Relaxed structures from a DFT study of atomic I adsorbed on Si-terminated tetragonal MoSi2(112) precovered with 4.0 N(CH3)2 per nm²

They can include metastable forms and reference structures, such as a clean host or a free molecule. Learned potentials proposed many of the starting structures, and made any amorphous part.

A slab (C10H30IMo24N5Si60), relaxed in rev-vdW-DF2 with the first 48 atoms held:
130
Lattice="12.8556 0 0 -3.222 9.6417 0 0 0 25" pbc="T T F"
Si 3.178 3.18 6
Si 9.606 3.18 6
Si -0.039 6.394 6
Si 6.389 6.394 6
Si 3.172 9.608 6
Si 9.6 9.608 6
Si 5.609 2.397 6.673
Si 12.036 2.397 6.673
Si 2.392 5.611 6.673
Si 8.82 5.611 6.673
Si -0.825 8.825 6.673
Si 5.603 8.825 6.673
Mo 1.581 1.583 7.321
Mo 8.009 1.583 7.321
Mo 4.793 4.797 7.321
Mo 11.22 4.797 7.321
Mo 1.576 8.011 7.321
Mo 8.004 8.011 7.321
Si 3.982 0.769 7.968
Si 10.41 0.769 7.968
Si 0.765 3.983 7.968
Si 7.193 3.983 7.968
Si 3.977 7.197 7.968
Si 10.404 7.197 7.968
Si 3.196 3.199 8.641
Si 9.624 3.199 8.641
Si -0.02 6.413 8.641
Si 6.407 6.413 8.641
Si 3.191 9.627 8.641
Si 9.619 9.627 8.641
Mo 5.597 2.385 9.289
Mo 12.024 2.385 9.289
Mo 2.38 5.599 9.289
Mo 8.808 5.599 9.289
Mo -0.836 8.813 9.289
Mo 5.591 8.813 9.289
Si 1.57 1.571 9.937
Si 7.997 1.571 9.937
Si 4.781 4.785 9.937
Si 11.209 4.785 9.937
Si 1.564 7.999 9.937
Si 7.992 7.999 9.937
Si 4 0.787 10.609
Si 10.428 0.787 10.609
Si 0.784 4.001 10.609
Si 7.212 4.001 10.609
Si 3.995 7.215 10.609
Si 10.423 7.215 10.609
Mo 3.195 3.198 11.244
Mo 6.403 6.411 11.234
Mo 3.187 9.629 11.236
Mo 9.624 3.2 11.261
Mo -0.019 6.414 11.256
Mo 9.621 9.63 11.263
Si 5.619 2.408 11.869
Si 12.039 2.406 11.873
Si 2.408 5.614 11.865
Si 8.829 5.613 11.87
Si -0.82 8.824 11.871
Si 5.614 8.829 11.866
Si 1.571 1.591 12.749
Si 7.993 1.584 12.761
Si 4.772 4.787 12.765
Si 11.218 4.797 12.772
Si 1.555 8.006 12.751
Si 7.988 8.015 12.761
Mo 4.011 0.8 13.123
Mo 10.428 0.789 13.133
Mo 0.803 4.016 13.131
Mo 7.215 4.016 13.142
Mo 4.007 7.242 13.125
Mo 10.431 7.23 13.147
Si 3.142 3.166 13.831
Si 9.573 3.183 13.849
Si 6.313 6.412 13.811
Si 3.109 9.613 13.801
Si -0.07 6.386 13.851
Si 9.573 9.635 13.851
Si 8.635 5.902 14.444
Si 5.575 2.527 14.508
Si 12.001 2.519 14.482
Si 2.406 5.762 14.462
Si -0.832 8.981 14.473
Si 5.496 9.067 14.498
N 5.58 2.43 16.244
N -0.791 2.626 16.23
N 2.601 5.572 16.181
H 4.604 6.246 16.195
N -0.715 8.791 16.208
H 1.387 8.964 16.196
N 5.399 9.187 16.225
H 10.445 0.578 16.318
H 10.812 4.322 16.314
H 7.533 3.207 16.366
H 3.536 8.225 16.447
H 0.827 1.289 16.457
H 3.663 1.569 16.47
H 0.668 4.806 16.499
H -2.758 8.369 16.513
H 4.396 4.563 16.707
H 0.779 7.382 16.749
C 3.943 5.569 16.751
C 0.59 8.473 16.771
H -1.662 7.035 16.946
C -1.779 8.139 16.948
C 9.667 0.196 16.993
C 0.018 1.743 17.05
C 6.72 2.876 17.026
C 11.194 3.523 16.968
C 1.661 4.797 16.968
I 8.135 6.193 16.997
C 4.28 8.766 17.046
C 4.49 1.961 17.079
H 1.981 3.741 17.057
H 10.318 3.006 17.408
H 12.282 0.923 17.505
H 3.786 9.641 17.51
H 9.255 1.047 17.57
H 7.095 2.057 17.668
H 4.103 2.777 17.719
H 6.449 3.72 17.686
H 6.908 9.131 17.706
H 4.84 1.161 17.755
H -1.109 4.004 17.796
H 3.911 5.893 17.806
H 0.647 8.806 17.822
H 0.485 2.309 17.876
H 4.622 8.104 17.861
H 1.579 5.216 17.989
H -1.779 8.477 18.001

A slab (C10H30IMo24N5Si60), relaxed in rev-vdW-DF2 with the first 48 atoms held:
130
Lattice="12.8556 0 0 -3.222 9.6417 0 0 0 25" pbc="T T F"
Si 3.178 3.18 6
Si 9.606 3.18 6
Si -0.039 6.394 6
Si 6.389 6.394 6
Si 3.172 9.608 6
Si 9.6 9.608 6
Si 5.609 2.397 6.673
Si 12.036 2.397 6.673
Si 2.392 5.611 6.673
Si 8.82 5.611 6.673
Si -0.825 8.825 6.673
Si 5.603 8.825 6.673
Mo 1.581 1.583 7.321
Mo 8.009 1.583 7.321
Mo 4.793 4.797 7.321
Mo 11.22 4.797 7.321
Mo 1.576 8.011 7.321
Mo 8.004 8.011 7.321
Si 3.982 0.769 7.968
Si 10.41 0.769 7.968
Si 0.765 3.983 7.968
Si 7.193 3.983 7.968
Si 3.977 7.197 7.968
Si 10.404 7.197 7.968
Si 3.196 3.199 8.641
Si 9.624 3.199 8.641
Si -0.02 6.413 8.641
Si 6.407 6.413 8.641
Si 3.191 9.627 8.641
Si 9.619 9.627 8.641
Mo 5.597 2.385 9.289
Mo 12.024 2.385 9.289
Mo 2.38 5.599 9.289
Mo 8.808 5.599 9.289
Mo -0.836 8.813 9.289
Mo 5.591 8.813 9.289
Si 1.57 1.571 9.937
Si 7.997 1.571 9.937
Si 4.781 4.785 9.937
Si 11.209 4.785 9.937
Si 1.564 7.999 9.937
Si 7.992 7.999 9.937
Si 4 0.787 10.609
Si 10.428 0.787 10.609
Si 0.784 4.001 10.609
Si 7.212 4.001 10.609
Si 3.995 7.215 10.609
Si 10.423 7.215 10.609
Mo -0.021 6.409 11.237
Mo 6.403 6.413 11.249
Mo 3.199 3.201 11.257
Mo 9.629 3.199 11.257
Mo 3.191 9.625 11.255
Mo 9.619 9.626 11.253
Si 5.611 2.406 11.869
Si 12.041 2.401 11.866
Si 2.407 5.618 11.859
Si 8.817 5.627 11.874
Si -0.822 8.835 11.864
Si 5.61 8.831 11.869
Si 11.232 4.785 12.732
Si 1.568 7.999 12.748
Si 1.578 1.575 12.768
Si 8.006 1.579 12.767
Si 4.795 4.788 12.761
Si 7.995 7.987 12.781
Mo 4.002 0.783 13.13
Mo 10.433 0.788 13.131
Mo 0.799 4.013 13.12
Mo 7.226 4.011 13.125
Mo -2.405 7.229 13.137
Mo 4.01 7.237 13.152
Si 9.637 3.143 13.839
Si 3.188 3.153 13.849
Si 6.38 6.343 13.845
Si -0.042 6.351 13.813
Si 3.159 9.585 13.838
Si 9.601 9.567 13.833
Si 2.407 5.667 14.43
Si -0.615 2.298 14.473
Si 5.778 2.328 14.47
Si 9.047 5.532 14.466
Si -0.653 8.778 14.489
Si 5.728 8.844 14.494
N -0.547 2.393 16.215
N 5.785 2.451 16.215
N 8.872 5.585 16.205
H 8.851 7.698 16.221
N -0.558 8.685 16.216
N 5.705 8.868 16.231
H 4.018 0.645 16.313
H 11.129 4.146 16.295
H 4.72 4.271 16.263
H 10.397 0.728 16.369
H 0.775 0.763 16.434
H -1.782 6.982 16.427
H 4.264 7.347 16.358
H 7.15 0.882 16.495
H 8.604 3.509 16.473
C 8.472 6.848 16.807
H 7.368 6.925 16.843
C 4.913 3.39 16.893
C 9.785 0.089 17.023
C 0.299 1.551 17.037
C 11.64 3.439 16.966
C 8.357 4.461 16.965
I 2.006 5.612 17.005
C -1.252 7.718 17.046
C 4.867 7.983 17.018
C 0.316 9.556 16.979
C 6.523 1.564 17.088
H 7.257 4.518 17.065
H 3.931 2.944 17.154
H 1.101 2.148 17.515
H 1.1 8.96 17.483
H -0.492 4.016 17.57
H 9.187 0.74 17.689
H 5.855 0.956 17.727
H 10.886 3.004 17.652
H -0.53 7.176 17.683
H 5.473 7.325 17.672
H -1.982 8.222 17.708
H 4.176 8.55 17.669
H 7.238 9.136 17.668
H 2.973 0.462 17.758
H -0.288 1.068 17.844
H 7.185 2.139 17.764
H 5.377 3.745 17.83
H 8.857 6.925 17.839
H 8.799 4.455 17.979

A slab (C10H30IMo24N5Si60), relaxed in rev-vdW-DF2 with the first 48 atoms held:
130
Lattice="12.8556 0 0 -3.222 9.6417 0 0 0 25" pbc="T T F"
Si 3.178 3.18 6
Si 9.606 3.18 6
Si -0.039 6.394 6
Si 6.389 6.394 6
Si 3.172 9.608 6
Si 9.6 9.608 6
Si 5.609 2.397 6.673
Si 12.036 2.397 6.673
Si 2.392 5.611 6.673
Si 8.82 5.611 6.673
Si -0.825 8.825 6.673
Si 5.603 8.825 6.673
Mo 1.581 1.583 7.321
Mo 8.009 1.583 7.321
Mo 4.793 4.797 7.321
Mo 11.22 4.797 7.321
Mo 1.576 8.011 7.321
Mo 8.004 8.011 7.321
Si 3.982 0.769 7.968
Si 10.41 0.769 7.968
Si 0.765 3.983 7.968
Si 7.193 3.983 7.968
Si 3.977 7.197 7.968
Si 10.404 7.197 7.968
Si 3.196 3.199 8.641
Si 9.624 3.199 8.641
Si -0.02 6.413 8.641
Si 6.407 6.413 8.641
Si 3.191 9.627 8.641
Si 9.619 9.627 8.641
Mo 5.597 2.385 9.289
Mo 12.024 2.385 9.289
Mo 2.38 5.599 9.289
Mo 8.808 5.599 9.289
Mo -0.836 8.813 9.289
Mo 5.591 8.813 9.289
Si 1.57 1.571 9.937
Si 7.997 1.571 9.937
Si 4.781 4.785 9.937
Si 11.209 4.785 9.937
Si 1.564 7.999 9.937
Si 7.992 7.999 9.937
Si 4 0.787 10.609
Si 10.428 0.787 10.609
Si 0.784 4.001 10.609
Si 7.212 4.001 10.609
Si 3.995 7.215 10.609
Si 10.423 7.215 10.609
Mo 3.194 3.196 11.242
Mo 9.623 3.195 11.247
Mo 9.62 9.626 11.25
Mo -0.017 6.414 11.257
Mo 6.41 6.415 11.257
Mo 3.192 9.627 11.251
Si 5.618 2.401 11.867
Si 12.044 2.402 11.868
Si 2.393 5.623 11.85
Si 8.821 5.619 11.865
Si -0.816 8.834 11.872
Si 5.604 8.84 11.878
Si 8.011 8.004 12.749
Si 1.576 1.569 12.758
Si 8.005 1.563 12.778
Si 4.788 4.781 12.752
Si 11.216 4.783 12.757
Si 1.572 8.01 12.769
Mo 4.019 0.809 13.138
Mo 10.451 0.801 13.139
Mo 0.795 4.009 13.14
Mo 7.223 4.011 13.138
Mo 4.003 7.217 13.126
Mo 10.429 7.215 13.12
Si 3.167 3.131 13.825
Si 9.606 3.135 13.821
Si -0.038 6.373 13.84
Si 6.403 6.352 13.84
Si 3.173 9.562 13.845
Si 9.614 9.569 13.83
Si 2.595 5.509 14.4
Si -0.721 2.416 14.494
Si 5.701 2.452 14.483
Si 9.039 5.515 14.474
Si 5.83 8.712 14.493
Si -0.715 8.784 14.486
H 8.095 1.071 16.205
N -0.732 2.377 16.231
N 5.572 2.506 16.208
N 9.129 5.567 16.216
H 9.24 7.675 16.24
N -0.737 8.764 16.24
N 5.727 8.783 16.236
H 4.179 0.941 16.309
H 0.582 4.006 16.344
H 1.158 0.749 16.369
H 10.789 0.755 16.392
H 6.872 4.144 16.402
H 0.483 7.057 16.435
H 9.147 3.484 16.549
H 6.568 6.883 16.609
C 8.187 0.2 16.872
C 9.461 6.814 16.888
C 1.711 0.06 17.024
C 11.349 1.45 17.033
C 4.68 1.66 16.971
C 0.094 3.282 17.008
C 6.294 3.454 17.032
I 2.99 5.518 16.959
C 0.127 7.91 17.029
C 9.383 4.423 17.069
H 3.941 9.498 17.13
H 10.532 6.851 17.153
C 6.109 7.725 17.151
H 10.445 4.392 17.371
H 1.022 8.442 17.408
H 3.912 2.273 17.48
H 0.882 2.741 17.565
H 5.591 4.051 17.64
H 2.35 0.666 17.693
H 12.006 0.859 17.698
H 5.236 1.099 17.747
H 10.634 1.991 17.68
H 6.981 2.928 17.723
H -0.507 3.842 17.75
H 5.236 7.339 17.707
H -2.239 9.168 17.666
H 8.68 0.53 17.805
H 8.872 6.912 17.818
H -0.416 7.508 17.906
H 6.847 8.101 17.886
H 8.773 4.476 17.99

A slab (C10H30IMo24N5Si60), relaxed in rev-vdW-DF2 with the first 48 atoms held:
130
Lattice="12.8556 0 0 -3.222 9.6417 0 0 0 25" pbc="T T F"
Si 3.178 3.18 6
Si 9.606 3.18 6
Si -0.039 6.394 6
Si 6.389 6.394 6
Si 3.172 9.608 6
Si 9.6 9.608 6
Si 5.609 2.397 6.673
Si 12.036 2.397 6.673
Si 2.392 5.611 6.673
Si 8.82 5.611 6.673
Si -0.825 8.825 6.673
Si 5.603 8.825 6.673
Mo 1.581 1.583 7.321
Mo 8.009 1.583 7.321
Mo 4.793 4.797 7.321
Mo 11.22 4.797 7.321
Mo 1.576 8.011 7.321
Mo 8.004 8.011 7.321
Si 3.982 0.769 7.968
Si 10.41 0.769 7.968
Si 0.765 3.983 7.968
Si 7.193 3.983 7.968
Si 3.977 7.197 7.968
Si 10.404 7.197 7.968
Si 3.196 3.199 8.641
Si 9.624 3.199 8.641
Si -0.02 6.413 8.641
Si 6.407 6.413 8.641
Si 3.191 9.627 8.641
Si 9.619 9.627 8.641
Mo 5.597 2.385 9.289
Mo 12.024 2.385 9.289
Mo 2.38 5.599 9.289
Mo 8.808 5.599 9.289
Mo -0.836 8.813 9.289
Mo 5.591 8.813 9.289
Si 1.57 1.571 9.937
Si 7.997 1.571 9.937
Si 4.781 4.785 9.937
Si 11.209 4.785 9.937
Si 1.564 7.999 9.937
Si 7.992 7.999 9.937
Si 4 0.787 10.609
Si 10.428 0.787 10.609
Si 0.784 4.001 10.609
Si 7.212 4.001 10.609
Si 3.995 7.215 10.609
Si 10.423 7.215 10.609
Mo 3.193 3.196 11.242
Mo 9.623 3.196 11.247
Mo 9.62 9.627 11.249
Mo -0.017 6.414 11.257
Mo 6.41 6.415 11.257
Mo 3.191 9.627 11.251
Si 5.618 2.401 11.866
Si 12.044 2.402 11.868
Si 2.393 5.624 11.851
Si 8.821 5.619 11.863
Si -0.815 8.834 11.872
Si 5.604 8.84 11.878
Si 8.01 8.005 12.749
Si 1.576 1.57 12.758
Si 8.005 1.563 12.779
Si 4.787 4.782 12.753
Si 11.215 4.784 12.759
Si 1.571 8.011 12.769
Mo 4.018 0.81 13.138
Mo 10.451 0.802 13.139
Mo 0.795 4.009 13.14
Mo 7.222 4.011 13.137
Mo 4.003 7.217 13.126
Mo 10.429 7.216 13.118
Si 3.166 3.132 13.824
Si 9.604 3.138 13.822
Si -0.04 6.374 13.841
Si 6.402 6.354 13.841
Si 3.171 9.563 13.845
Si 9.614 9.571 13.83
Si 2.597 5.507 14.401
Si -0.724 2.417 14.494
Si 5.699 2.456 14.484
Si 9.023 5.524 14.469
Si 5.83 8.717 14.492
Si -0.722 8.791 14.487
H 8.147 1.115 16.181
N -0.732 2.38 16.231
N 5.573 2.515 16.208
N 9.102 5.591 16.213
H 9.133 7.703 16.227
N -0.736 8.775 16.241
N 5.721 8.802 16.234
H 4.166 0.962 16.316
H 0.571 4.018 16.342
H 1.132 0.737 16.376
H 10.796 0.753 16.399
H 6.895 4.135 16.395
H 0.58 7.14 16.405
H 9.188 3.512 16.558
H 6.491 6.878 16.631
C 8.195 0.242 16.85
C 9.404 6.853 16.871
C 1.703 0.06 17.029
C 11.349 1.457 17.037
C 4.676 1.678 16.975
C 0.092 3.287 17.006
C 6.313 3.453 17.029
I 2.988 5.499 16.961
C 0.136 7.928 17.027
C 9.402 4.46 17.07
H 10.48 6.933 17.106
H 3.933 9.571 17.08
C 6.053 7.738 17.161
H 10.468 4.462 17.36
H 3.916 2.297 17.488
H 0.97 8.494 17.487
H 0.889 2.751 17.556
H 5.621 4.059 17.642
H 2.339 0.678 17.689
H 12.005 0.874 17.711
H 10.628 2.001 17.676
H 6.998 2.919 17.715
H 5.159 7.384 17.705
H -2.232 9.159 17.681
H 8.672 0.556 17.797
H 5.231 1.112 17.75
H -0.507 3.839 17.754
H 8.836 6.932 17.815
H -0.423 7.437 17.848
H 6.792 8.095 17.906
H 8.8 4.5 17.997

A slab (C10H30Mo24N5Si60), relaxed in rev-vdW-DF2 with the first 48 atoms held:
129
Lattice="12.8556 0 0 -3.222 9.6417 0 0 0 25" pbc="T T F"
Si 3.178 3.18 6
Si 9.606 3.18 6
Si -0.039 6.394 6
Si 6.389 6.394 6
Si 3.172 9.608 6
Si 9.6 9.608 6
Si 5.609 2.397 6.673
Si 12.036 2.397 6.673
Si 2.392 5.611 6.673
Si 8.82 5.611 6.673
Si -0.825 8.825 6.673
Si 5.603 8.825 6.673
Mo 1.581 1.583 7.321
Mo 8.009 1.583 7.321
Mo 4.793 4.797 7.321
Mo 11.22 4.797 7.321
Mo 1.576 8.011 7.321
Mo 8.004 8.011 7.321
Si 3.982 0.769 7.968
Si 10.41 0.769 7.968
Si 0.765 3.983 7.968
Si 7.193 3.983 7.968
Si 3.977 7.197 7.968
Si 10.404 7.197 7.968
Si 3.196 3.199 8.641
Si 9.624 3.199 8.641
Si -0.02 6.413 8.641
Si 6.407 6.413 8.641
Si 3.191 9.627 8.641
Si 9.619 9.627 8.641
Mo 5.597 2.385 9.289
Mo 12.024 2.385 9.289
Mo 2.38 5.599 9.289
Mo 8.808 5.599 9.289
Mo -0.836 8.813 9.289
Mo 5.591 8.813 9.289
Si 1.57 1.571 9.937
Si 7.997 1.571 9.937
Si 4.781 4.785 9.937
Si 11.209 4.785 9.937
Si 1.564 7.999 9.937
Si 7.992 7.999 9.937
Si 4 0.787 10.609
Si 10.428 0.787 10.609
Si 0.784 4.001 10.609
Si 7.212 4.001 10.609
Si 3.995 7.215 10.609
Si 10.423 7.215 10.609
Mo -0.019 6.407 11.236
Mo 3.196 3.199 11.253
Mo 9.63 3.198 11.255
Mo 6.399 6.415 11.253
Mo 3.192 9.622 11.261
Mo 9.618 9.625 11.254
Si 2.402 5.62 11.846
Si 5.612 2.409 11.867
Si 12.037 2.399 11.864
Si 8.818 5.628 11.873
Si -0.82 8.832 11.86
Si 5.613 8.829 11.868
Si 4.804 4.787 12.749
Si 11.235 4.785 12.729
Si 1.565 8.005 12.744
Si 1.577 1.571 12.755
Si 8.006 1.579 12.764
Si 7.996 7.986 12.794
Mo 4 0.787 13.129
Mo 10.433 0.788 13.144
Mo 0.803 4.012 13.135
Mo 7.228 4.011 13.122
Mo -2.403 7.226 13.133
Mo 4.015 7.241 13.175
Si 3.206 3.129 13.843
Si 9.633 3.135 13.835
Si -0.039 6.369 13.812
Si 3.153 9.603 13.844
Si 9.612 9.56 13.834
Si 6.406 6.346 13.853
Si 2.457 5.605 14.297
Si -0.605 2.28 14.467
Si 5.781 2.351 14.472
Si 9.104 5.489 14.47
Si -0.676 8.786 14.48
Si 5.714 8.845 14.51
H 4.827 4.434 16.122
N -0.548 2.408 16.216
N 5.771 2.549 16.215
H -1.074 4.453 16.188
N 9.024 5.54 16.22
H 8.843 7.64 16.23
N -0.56 8.678 16.211
H 3.86 0.759 16.33
H 4.161 7.323 16.349
N 5.621 8.836 16.25
H 10.245 0.753 16.44
H -1.66 6.887 16.398
H 9.07 3.453 16.531
H 0.015 0.408 16.597
H 6.888 0.815 16.604
C 5.012 3.618 16.838
C -0.541 3.731 16.823
C 8.556 6.769 16.84
H 7.451 6.773 16.938
H 0.49 4.114 16.984
C 8.731 4.373 17.031
C -1.016 7.547 16.995
C 4.797 7.921 17.019
C 0.316 9.557 16.958
C 9.679 0.052 17.072
C 0.049 1.399 17.073
C 6.401 1.638 17.147
H 4.03 3.263 17.217
H 7.647 4.277 17.229
H 1.111 1.629 17.294
H 1.219 9.014 17.303
H -0.155 6.951 17.364
H 5.418 7.228 17.622
H 7.176 2.154 17.747
H 5.566 4.043 17.696
H 4.143 8.472 17.721
H 7.174 9.101 17.673
H 9.064 0.641 17.779
H -1.049 3.696 17.805
H 8.991 6.885 17.85
H 3.026 0.315 17.855
H 5.671 1.207 17.859
H -1.587 7.889 17.879
H 12.363 1.343 18.037
H 9.254 4.447 18.003
